Simulation summary

Pd₂SrSi₂ in I4/mmm, r2SCAN-relaxed structure
functional: r2SCAN + Boltzmann transport with a constant mean free path
remark: this method missed its lab check; the bands' parts of the mean Hall coefficient nearly cancel, so unequal scattering could change even its sign
apparent carrier concentration from the magnitude of the mean Hall coefficient at 295 K: 16.3 ×10²² cm⁻³
Hall mobility per nanometre of carrier mean free path (T = 295 K): 0.348 cm²/Vs

Si–O cleavage reaction of Si(OH)₃-OH with HF₂⁻ (solvent: water), 1 further explicit water, etchant at 1 mol/L, associative path
functional: DLPNO-CCSD(T)/CBS//B3LYP-D4 plus ωB97M-V/SMD solvation
remark: this method missed its lab check; the change with temperature is unreliable; with so few waters the separated reactants lie too high, so the etchant seems too reactive
common logarithm of the transition-state theory (TST) rate per bond per second in 1 molar etchant at 80 °C: 6.1

In-Ga-Zn oxide (amorphous, 1:2:1 metal atomic ratio), O atom (bonded to 3 Ga; 3.22 Å from the defect) at an O vacancy (charge +2; the missing O was bonded to 1 In, 2 Ga and 1 Zn; nearest metals Ga at 2.4 Å, Zn at 2.5 Å, In at 2.5 Å, Ga at 2.8 Å and Ga at 3.6 Å)
functional: LAK on r2SCAN geometries
remark: such values missed their lab check; a learned potential made the glass
nuclear quadrupole coupling constant C_Q of ¹⁷O: 3.15 MHz

bimolecular surface reaction of Al(CH₃)₂ and MoCl₅ adsorbates to Al(CH₃)₂Cl and MoCl₄ adsorbates on the (110) face of molybdenum
functional: RPBE//rev-vdW-DF2
remark: this method puts whole depositions too far uphill
reaction energy relative to isolated adsorbed species, without coadsorbate interactions: -0.82 eV